First-principles data

According to MACE-MPA-0 (machine-learned potential), Zn$_2$Ge$_2$TeSe in Pm, no. 6 (remark: doubtful: it relaxed to a cell whose proportions differ from the given one's by over 8%) has a mixing energy relative to ZnGeTe and ZnGeSe in the P3m1 structure of -4.012 meV/atom.